Ti substituting for Nb in Nb2CN [R-3m] (12.5% Ti) was studied in r2SCAN+SOC, where its N(E) within ~0.4 eV of EF equals 0.296 states/eV per atom.
Cd2Hg3ZnTe6 [Cm] was studied in WC (remark: doubtful: it includes the strain energy of another functional's geometry), where its heat of formation equals -0.21 eV atom⁻¹.
Within AM05, a rock-salt vanadium carbide(001) slab [Fm-3m] (thickness t = 12.3 Å) is found to have a N(E) within ~0.2 eV of EF of 0.539 states/eV per atom.
Within rev-vdW-DF2, indium on the molybdenum site in trigonal TaMoSe2Te2 [P3m1] (on 1 of 4 sublattice sites) is found to have a unit-cell parameter a of 3.560 Å, a c of 13.38 Å, a doped-site bond distance d_avg, averaged over the 6 nearest neighbours of 2.850 Å and a relative change in mean atomic volume of 3.074 %.
A neutral missing tin atom (next to 1 Si and 3 Sn) in rhombohedral SiSn [R3m] (32-atom supercell, Si-rich conditions) was studied in PET-OMAD-S (machine-learned potential), where its defect formation energy equals 0.96 eV.
Ga substituting for Si in CePd2Si2 [I4/mmm] (under -1.6% of biaxial strain in the (001) plane, 1 in 10) was studied in SevenNet-l3i5 (machine-learned potential), where its substitutional energy equals 0.47 eV.
orthorhombic ScVAl2 [Pmmm] was studied in PBEsol, where its heat of formation equals -0.26 eV atom⁻¹.
Within r2SCAN, the (111) surface of cubic Ag2O [Pn-3m] (8.1 Å film) is found to have a calculated minimum direct band gap of 0.787 eV. Measurements on bulk Ag2O (Pn-3m) find a band gap of 1.2 eV (300 K).